{"formula": "SmRh3B2", "sg": "P6/mmm", "xc": "r2SCAN meta-GGA", "remark": "4f moments left out", "magnetic moment [μB per atom]": 0.0}
{"formula": "Ti2InB", "sg": "P63/mmc", "xc": "GGA-PBE", "magnetic moment [μB per atom]": 0.0}
{"formula": "(NH4)3Si4H8Cl3", "sg": "P2", "xc": "r2SCAN+rVV10", "magnetic moment [μB per atom]": 0.0}
{"formula": "NH4I", "sg": "P4/nmm, No. 129", "xc": "rev-vdW-DF2", "magnetic moment [μB per atom]": 0.0}
{"formula": "TlBi", "sg": "P4/mmm", "xc": "r2SCAN+rVV10", "magnetic moment [μB per atom]": 0.0}
{"formula": "BaCuSi2As3", "sg": "P-62m", "xc": "r2SCAN meta-GGA", "magnetic moment [μB per atom]": 0.0}
{"formula": "Ta2BSe2", "sg": "R-3m", "xc": "r2SCAN+D4", "magnetic moment [μB per atom]": 0.0}
{"formula": "BaNa3KP2", "sg": "R3m, No. 160", "xc": "r2SCAN+rVV10", "magnetic moment [μB per atom]": 0.0}